DFT results

Calculations on the CsGe2PdRb(010) surface [P-1] with r2SCAN+rVV10 yield a surface energy σ of 0.32 J m⁻².
Calculations on the (001) surface of Ge3Se5F2 [P21] with r2SCAN+rVV10 yield a VBM depth below vacuum (semi-local functional) of 7.70 eV and a semi-local DFT electron affinity (EA) of 6.09 eV.
With r2SCAN+rVV10, we obtain for CrO11Sn4 [P-1] a modulus of rigidity of 41 GPa and a modulus of elasticity in tension of 102 GPa.
Calculations on the AlAuMg(210) surface [F-43m] with DFT (r2SCAN) yield a surface energy σ of 1.04 J m⁻².
Calculations on Ir2O6Sr [P-31m] with hybrid DFT (HSE06) yield a computed band gap of 1.35 eV.
Calculations on the Ni2Si3Y3(010) surface [Cmcm] (no spin) with DFT (r2SCAN) yield a work function φ of 2.82 eV.
With DFT (r2SCAN), we obtain for CuHgPd6RhRuSc10 [P4mm] a formation energy per atom of -0.80 eV per atom.
With r2SCAN+rVV10, we obtain for the BeCaI4(001) surface [P2_1/c] a surface energy σ of 0.19 J m⁻².
Calculations on scheelite-type CaMoO4 [I41/a] with DFT (r2SCAN) yield a crystal density of 4.27 g cm⁻³, a decomposition energy ΔEd (compound minus competing phases) of -186 meV/atom and a cohesive energy of 5.93 eV per atom. In experiments on it, the density is 4.255 g/cm³ (single crystal, 298 K).
Calculations on the (013) surface of Sc2TeS2 [Fddd] with DFT (r2SCAN) yield a surface energy σ of 0.41 J m⁻².
With the study of a defect (r2SCAN, against HSE06's band edges, with one trapped carrier's self-interaction removed), we obtain for Li incorporated on the Zn sublattice in CsLaTe3Zn [Cmcm] a formation energy of the defect with the Fermi level at mid-gap, under growth conditions that favour it of -0.13 eV.
With r2SCAN+rVV10, we obtain for Ta14W2Bi [I4/mmm] (no spin) a crystal density of 16.92 g cm⁻³, a cohesive energy of 7.95 eV per atom and an electronic density of states at the Fermi level N(EF) of 0.911 per eV per atom.
With DFT (r2SCAN), we obtain for CaSb2Zr [Fd-3m] a crystal density of 5.50 g cm⁻³, a decomposition energy ΔEd (compound minus competing phases) of 6 meV/atom, a cohesive energy of 4.20 eV per atom and an electronic density of states at the Fermi level N(EF) of 0.14 per eV per atom.
With r2SCAN+rVV10, we obtain for Ag2GeS3 [Cmc2_1] a crystal density of 4.85 g cm⁻³, a decomposition energy ΔEd (compound minus competing phases) of 13 meV/atom and a cohesive energy of 3.55 eV per atom. Measurements on Ag2GeS3 (Cmc21) find a density of 4.82 g/cm³ (orthorhombic, experimental).
Calculations on CuN8Na7O8Si8 [P1] with r2SCAN+rVV10 yield a hole self-trapping energy of 1.23 eV and a hole polaron level depth (ε_pol − E_VBM) of 2.35 eV.
Calculations on the CMoTa(001) surface [P4/nmm] (slab: large) with RPBE yield a RPBE adsorption energy of H of -0.02 eV, a RPBE adsorption energy of S of -0.51 eV and a difference in energy of adsorption (H minus S) at the GGA-RPBE level of 0.50 eV.
With r2SCAN+rVV10, we obtain for InSbTe3 [P321] a barrier height for layer gliding of 0.80 meV/Å² and an interlayer sliding barrier (at the harder gap if there are two) of 0.91 meV/Å².
Calculations on the LiO32Sr15(-111) surface [Cm] with DFT (r2SCAN) yield a surface energy σ of 0.33 J m⁻².
Calculations on MgNiO12Ta4 [Cmmm] with PBE0 yield a computed band gap of 5.21 eV.
Calculations on MgAl2Te4 [I-42m] with r2SCAN+rVV10 yield a modulus of rigidity of 17 GPa and a modulus of elasticity in tension of 43 GPa.
Calculations on ThTi2O6 (thorium titanate) [P-31m] with DFT (r2SCAN) yield a magnetization M of 0.00 μB/atom.
Calculations on Pd3Rh4 [R-3m] with DFT (PBEsol) yield a crystal density of 12.43 g cm⁻³, a decomposition energy ΔEd (compound minus competing phases) of 41 meV/atom and an electronic density of states at the Fermi level N(EF) of 1.71 per eV per atom.
Calculations on Sr4SnSi3N8 [P1] with DFT (r2SCAN) yield a bulk modulus B0 of 91 GPa.
With DFT (r2SCAN), we obtain for Sc15Mg6B18F2 [P31m] a cell volume per atom of 13.8 Å^3/atom.
Calculations on La7O16 [C2/m] with DFT (r2SCAN) yield a bulk modulus B0 of 99 GPa.
With DFT (r2SCAN), we obtain for HfN12Ni11PoZr35 [P1] a magnetization M of 0.00 μB/atom.
With hybrid DFT (HSE06), we obtain for AlRbSi [P4/nmm] a computed band gap of 0.00 eV.
Calculations on Ca2Zr3Ge4 [Pnma] with DFT (r2SCAN) yield a crystal density of 5.51 g cm⁻³, a cohesive energy of 4.87 eV per atom and an electronic density of states at the Fermi level N(EF) of 0.579 per eV per atom.
With DD-r2SCANH with spin-orbit coupling, we obtain for O6TiTl8 [R-3] a DD-r²SCANH Eg(min. direct) − Eg(fundamental) of 0.42 eV.
Calculations on CoFe3Sc2 [Cmcm] with DFT (r2SCAN) yield a crystal density of 6.03 g cm⁻³, a decomposition energy ΔEd (compound minus competing phases) of 17 meV/atom, a cohesive energy of 4.70 eV per atom and an electronic density of states at the Fermi level N(EF) of 0.35 per eV per atom.
With DFT (r2SCAN), we obtain for Au3MnSn4 [P6_3mc] a modulus of rigidity of 20 GPa and a modulus of elasticity in tension of 57 GPa.
With hybrid DFT (HSE06), we obtain for K2S3Se3W6 [P-3] a computed band gap of 0.24 eV.